Computed values

Y2MnNi4Sb3 (space group P-4m2) was studied in MS1, where its net moment equals 0.41 μB/atom.
Within PBEsol+SOC, ScNi₂TaO₆ (space group R3) is found to have a net moment of 0.00 μB/atom.
Within DFT-r2SCAN, Rh₂NiAg₃ (space group C2/m) is found to have a net moment of 0.40 μB/atom.
Co3NiAl4 (space group P3m1) was studied in r2SCAN+rVV10, where its net moment equals 0.65 μB/atom.
Within BEEF-vdW, CoAu7 (space group I4/mmm) is found to have a net moment of 0.00 μB/atom.
Within DFT-HSE06, MnRh₂Pt₆ (space group C2/m) (remark: not the ground state) is found to have a net moment of 0.64 μB/atom.
Within DFT-PBEsol, MnCo2Ge (space group Fm-3m) (+3% biaxial strain in the (001) plane, other dimensions held) is found to have a net moment of 1.25 μB/atom. In the lab, unstrained MnCo2Ge (Fm-3m) shows a saturation moment per atom of 1.27 μB (low temperature compared to Tc, SQUID magnetometry).
MnFe11Ir4 (space group Pm-3m) was studied in OFR2, where its net moment equals 2.21 μB/atom.
Within DFT-r2SCAN, MnFe₃Ni₈ (space group Fmmm) is found to have a net moment of 1.53 μB/atom.
CuPbF₆ (space group P3) was studied in N12, where its net moment equals 0.10 μB/atom.
Pu2O2S (space group P-3m1) (+2.4% uniaxial strain along [0001], other dimensions held) was studied in optPBE-vdW, where its net moment equals 2.00 μB/atom.
MnNi₅Cu₂ (space group I4/mmm) was studied in BEEF-vdW, where its net moment equals 0.70 μB/atom.
CoPd₄ (space group I4/mmm) (spins parallel) was studied in BEEF-vdW, where its net moment equals 0.61 μB/atom.
Within DFT-PBEsol, D019 Ni₃In (-0.8% uniaxial strain along [0001]) is found to have a net moment of 0.12 μB/atom.
Within DFT (LDA), WV₂S₄Se₂ (space group P3m1) is found to have a net moment of 0.15 μB/atom.
Within DFT-PBEsol, Mn₅SeTe₄ (space group I4̄m2) (on the lattice of Cd5SeTe4) is found to have a net moment of 2.50 μB/atom.
K₂IrCl₂Br₄ (space group I4/mmm) was studied in DFT-r2SCAN, where its net moment equals 0.11 μB/atom.
Fe₂B (space group I4/mcm) (-2.4% biaxial strain in the (001) plane) was studied in DFT-PBEsol, where its net moment equals 1.04 μB/atom. In experiments on unstrained Fe2B (CuAl2 type, I4/mcm), the saturation moment per atom is 1.27 μB.
HfTaRu₂O₈ (space group C2/m) was studied in DFT-r2SCAN, where its net moment equals 0.25 μB/atom.
Within DFT-PBEsol, PtNi₇ (space group P6̄m2) (+1.5% uniaxial strain along [11-20], other dimensions held) is found to have a net moment of 0.61 μB/atom.
Within DFT-r2SCAN, Cs₂KTiF₆ (space group Fm3̄m) (-1.5% biaxial strain in the (111) plane) is found to have a net moment of 0.10 μB/atom.
U₃Si₂B₂ (space group I4/mmm) was studied in PBEsol+SOC, where its net moment equals 0.11 μB/atom.
Mn₂AlB₂ MAB phase (-2.4% biaxial strain in the (100) plane) was studied in optB88-vdW, where its net moment equals 0.07 μB/atom.
Within DFT-r2SCAN, Fe5Co6In (space group Immm) (-0.8% biaxial strain in the (001) plane) is found to have a net moment of 2.08 μB/atom.